r2SCAN+rVV10 predicts that lone sodium atom on a free-standing one-layer 1T-SnS2 membrane with two S vacancies, one in each face and as near each other as possible (adsorption geometry, 46-atom sheet under periodic boundary conditions) has an absolute HOMO level on the vacuum scale, atom side of -5.05 eV and a lowest unoccupied eigenvalue aligned to the electrostatic vacuum potential on the atom's side of -4.64 eV.
r2SCAN+rVV10 gives lone Ru atom on a substrate-free pristine 1T-SnS2 single layer (adsorption geometry, 48-atom sheet under periodic boundary conditions) an absolute HOMO level on the vacuum scale, atom side of -5.76 eV and a lowest unoccupied eigenvalue aligned to the electrostatic vacuum potential on the atom's side of -5.22 eV.
HSE06+rVV10 on r2SCAN+rVV10 geometries predicts that one Li atom on suspended single-layer 1H-WS2 with two vertically aligned S vacancies, one per face (adsorption geometry, 79-atom sheet under periodic boundary conditions) has an absolute HOMO level on the vacuum scale, atom side of -4.93 eV and a lowest unoccupied eigenvalue aligned to the electrostatic vacuum potential on the atom's side of -4.00 eV.
HSE06+rVV10 on r2SCAN+rVV10 geometries gives one Co atom on free-standing monolayer h-BN with a Stone-Wales defect (where it lands from above, in a periodic sheet of 72 atoms) (remark: the atom heals the defect) an absolute HOMO level on the vacuum scale, atom side of -4.26 eV and a lowest unoccupied eigenvalue aligned to the electrostatic vacuum potential on the atom's side of -1.97 eV.
HSE06+rVV10 on r2SCAN+rVV10 geometries gives one Sb atom on free-standing monolayer 1H-MoS2 with one Mo vacancy (where it lands, in a periodic sheet of 80 atoms) an absolute HOMO level on the vacuum scale, atom side of -5.73 eV and a lowest unoccupied eigenvalue aligned to the electrostatic vacuum potential on the atom's side of -4.70 eV.
HSE06+rVV10 on r2SCAN+rVV10 geometries gives one Au atom on suspended single-layer 1H-MoSe2 with two vertically aligned Se vacancies, one per face (adsorption geometry, 79-atom sheet under periodic boundary conditions) an absolute HOMO level on the vacuum scale, atom side of -5.19 eV and a lowest unoccupied eigenvalue aligned to the electrostatic vacuum potential on the atom's side of -4.01 eV.
r2SCAN+rVV10 gives one Sn atom on free-standing monolayer 1H-WSe2 with a vacancy of one W and three of its Se neighbours (cut from the upper face) (where it lands from above, in a periodic sheet of 77 atoms) an absolute HOMO level on the vacuum scale, atom side of -4.91 eV and a lowest unoccupied eigenvalue aligned to the electrostatic vacuum potential on the atom's side of -4.51 eV.
r2SCAN+rVV10 gives lone tin atom on a free-standing one-layer 1T-PtSe2 membrane with two Se vacancies, one in each face and as near each other as possible (adsorption geometry, 46-atom sheet under periodic boundary conditions) an absolute HOMO level on the vacuum scale, atom side of -5.45 eV and a lowest unoccupied eigenvalue aligned to the electrostatic vacuum potential on the atom's side of -4.94 eV.
r2SCAN+rVV10 gives one Ti atom on suspended single-layer 1H-WSe2 with two vertically aligned Se vacancies, one per face (adsorption geometry, 79-atom sheet under periodic boundary conditions) an absolute HOMO level on the vacuum scale, atom side of -4.89 eV and a lowest unoccupied eigenvalue aligned to the electrostatic vacuum potential on the atom's side of -3.77 eV.
HSE06+rVV10 on r2SCAN+rVV10 geometries gives Ni adatom on a free-standing h-BN monolayer with a 21.8° 5-7 grain boundary with B-B bonds (at its adsorption site for approach from above, sheet supercell of 96 atoms) (remark: the cell has a second, opposite boundary) an absolute HOMO level on the vacuum scale, atom side of -4.92 eV and a lowest unoccupied eigenvalue aligned to the electrostatic vacuum potential on the atom's side of -2.26 eV.
r2SCAN+rVV10 gives single Na atom on unsupported 1H-phase WS2 monolayer with a pore left by removing one W and its full shell of six S (adsorption geometry, 74-atom sheet under periodic boundary conditions) an absolute HOMO level on the vacuum scale, atom side of -5.44 eV and a lowest unoccupied eigenvalue aligned to the electrostatic vacuum potential on the atom's side of -5.18 eV.
HSE06+rVV10 on r2SCAN+rVV10 geometries gives single Li atom on suspended single-layer 1T-PtSe2 with one V_Se in the top face (at its adsorption site for approach from above, sheet supercell of 47 atoms) an absolute HOMO level on the vacuum scale, atom side of -5.26 eV and a lowest unoccupied eigenvalue aligned to the electrostatic vacuum potential on the atom's side of -4.39 eV.
r2SCAN+rVV10 predicts that one Nb atom on free-standing monolayer 1H-MoSe2 with one Mo vacancy (where it lands, in a periodic sheet of 80 atoms) has an absolute HOMO level on the vacuum scale, atom side of -5.57 eV and a lowest unoccupied eigenvalue aligned to the electrostatic vacuum potential on the atom's side of -5.43 eV.
r2SCAN+rVV10 gives single Ta atom on free-standing monolayer 1H-WS2 with a single W vacancy (adsorption geometry, 80-atom sheet under periodic boundary conditions) an absolute HOMO level on the vacuum scale, atom side of -5.91 eV and a lowest unoccupied eigenvalue aligned to the electrostatic vacuum potential on the atom's side of -5.76 eV.
HSE06+rVV10 on r2SCAN+rVV10 geometries gives one Mg atom on a free-standing GaSe monolayer missing one Se atom from its upper face (at its adsorption site for approach from above, sheet supercell of 63 atoms) an absolute HOMO level on the vacuum scale, atom side of -5.06 eV and a lowest unoccupied eigenvalue aligned to the electrostatic vacuum potential on the atom's side of -3.69 eV.
HSE06+rVV10 on r2SCAN+rVV10 geometries gives isolated Cu atom on a suspended pristine GaSe monolayer (adsorption geometry, 64-atom sheet under periodic boundary conditions) an absolute HOMO level on the vacuum scale, atom side of -4.10 eV and a lowest unoccupied eigenvalue aligned to the electrostatic vacuum potential on the atom's side of -3.61 eV.
r2SCAN+rVV10 gives one Ni atom on free-standing monolayer 1H-MoS2 with two S vacancies, one in each face and as close as they can be, at 2% biaxial tension (where it lands, in a periodic sheet of 79 atoms) an absolute HOMO level on the vacuum scale, atom side of -5.81 eV and a lowest unoccupied eigenvalue aligned to the electrostatic vacuum potential on the atom's side of -4.83 eV.
r2SCAN+rVV10 predicts that single Co atom on suspended single-layer 1T-PtSe2 with one V_Se in the top face (at its adsorption site for approach from above, sheet supercell of 47 atoms) has an absolute HOMO level on the vacuum scale, atom side of -5.60 eV and a lowest unoccupied eigenvalue aligned to the electrostatic vacuum potential on the atom's side of -4.47 eV.
HSE06+rVV10 on r2SCAN+rVV10 geometries gives Cr/1H-WSe2 free-standing monolayer with two adjacent top-face Se monovacancies (one Cr atom) (at its adsorption site for approach from above, sheet supercell of 79 atoms) an absolute HOMO level on the vacuum scale, atom side of -5.09 eV and a lowest unoccupied eigenvalue aligned to the electrostatic vacuum potential on the atom's side of -4.04 eV.
r2SCAN+rVV10 gives lone Li atom on a substrate-free h-BN monolayer having a single vacancy at an B site (adsorption geometry, 71-atom sheet under periodic boundary conditions) an absolute HOMO level on the vacuum scale, atom side of -5.69 eV and a lowest unoccupied eigenvalue aligned to the electrostatic vacuum potential on the atom's side of -4.10 eV.
r2SCAN+rVV10 predicts that one Ag atom adsorbed on a freestanding 1H-MoS2 monolayer bearing one upper-surface V_S, at 6% biaxial tension (at its adsorption site for approach from above, sheet supercell of 80 atoms) has an absolute HOMO level on the vacuum scale, atom side of -5.61 eV and a lowest unoccupied eigenvalue aligned to the electrostatic vacuum potential on the atom's side of -5.21 eV.
HSE06+rVV10 on r2SCAN+rVV10 geometries predicts that one Ta atom on free-standing monolayer h-BN with a 21.8° tilt boundary of pentagons and heptagons, with B-B bonds (where it lands from above, in a periodic sheet of 96 atoms) (remark: the cell has a second, opposite boundary) has an absolute HOMO level on the vacuum scale, atom side of -4.24 eV and a lowest unoccupied eigenvalue aligned to the electrostatic vacuum potential on the atom's side of -2.72 eV.
r2SCAN+rVV10 gives Co adatom on free-standing 1L 1H-WSe2 with one top-face Se atom exchanged for O (at its adsorption site for approach from above, sheet supercell of 81 atoms) an absolute HOMO level on the vacuum scale, atom side of -4.13 eV and a lowest unoccupied eigenvalue aligned to the electrostatic vacuum potential on the atom's side of -3.75 eV.
r2SCAN+rVV10 gives an isolated Mo atom on suspended defect-free single-layer 2H-MoS2, strained 4% biaxially in tension (adsorption geometry, 81-atom sheet under periodic boundary conditions) (remark: the spin state depends on the k-mesh) an absolute HOMO level on the vacuum scale, atom side of -4.73 eV and a lowest unoccupied eigenvalue aligned to the electrostatic vacuum potential on the atom's side of -4.59 eV.
HSE06+rVV10 on r2SCAN+rVV10 geometries gives Nb adatom on free-standing h-BN monolayer containing a four-atom nanopore (one N and its three nearest neighbours) with one H attached to each of its 6 rim atoms (adsorption geometry, 74-atom sheet under periodic boundary conditions) an absolute HOMO level on the vacuum scale, atom side of -4.12 eV and a lowest unoccupied eigenvalue aligned to the electrostatic vacuum potential on the atom's side of -1.85 eV.
HSE06+rVV10 on r2SCAN+rVV10 geometries gives single Sc atom on free-standing monolayer 1H-WSe2 with a single W vacancy (at its adsorption site for approach from above, sheet supercell of 80 atoms) an absolute HOMO level on the vacuum scale, atom side of -4.68 eV and a lowest unoccupied eigenvalue aligned to the electrostatic vacuum potential on the atom's side of -3.82 eV.
HSE06+rVV10 on r2SCAN+rVV10 geometries predicts that one Zn atom on suspended single-layer 1H-MoS2 with two vertically aligned S vacancies, one per face (adsorption geometry, 79-atom sheet under periodic boundary conditions) has an absolute HOMO level on the vacuum scale, atom side of -5.71 eV and a lowest unoccupied eigenvalue aligned to the electrostatic vacuum potential on the atom's side of -4.40 eV.
r2SCAN+rVV10 predicts that one Au atom adsorbed on a freestanding 1H-MoS2 monolayer bearing one upper-surface V_S, at 6% biaxial tension (at its adsorption site for approach from above, sheet supercell of 80 atoms) has an absolute HOMO level on the vacuum scale, atom side of -5.59 eV and a lowest unoccupied eigenvalue aligned to the electrostatic vacuum potential on the atom's side of -5.25 eV.
HSE06+rVV10 on r2SCAN+rVV10 geometries predicts that one Cu atom on free-standing monolayer h-BN with a single B vacancy, at 2% biaxial tension (where it lands, in a periodic sheet of 71 atoms) has an absolute HOMO level on the vacuum scale, atom side of -6.46 eV and a lowest unoccupied eigenvalue aligned to the electrostatic vacuum potential on the atom's side of -4.07 eV.
HSE06+rVV10 on r2SCAN+rVV10 geometries gives V adatom on free-standing 1H-MoS2 monolayer with a θ = 21.8° 5-7 tilt GB featuring S-S bonds (adsorption geometry, 120-atom sheet under periodic boundary conditions) (remark: the cell has a second, opposite boundary) an absolute HOMO level on the vacuum scale, atom side of -5.72 eV and a lowest unoccupied eigenvalue aligned to the electrostatic vacuum potential on the atom's side of -5.34 eV.
r2SCAN+rVV10 predicts that one Co atom on a free-standing GaS monolayer missing one S atom from its upper face (at its adsorption site for approach from above, sheet supercell of 63 atoms) has an absolute HOMO level on the vacuum scale, atom side of -5.67 eV and a lowest unoccupied eigenvalue aligned to the electrostatic vacuum potential on the atom's side of -4.15 eV.
HSE06+rVV10 on r2SCAN+rVV10 geometries predicts that one rhodium atom on an unsupported 1H-MoS2 monolayer with two neighbouring columns of sulfur removed (adsorption geometry, 77-atom sheet under periodic boundary conditions) has an absolute HOMO level on the vacuum scale, atom side of -6.01 eV and a lowest unoccupied eigenvalue aligned to the electrostatic vacuum potential on the atom's side of -4.89 eV.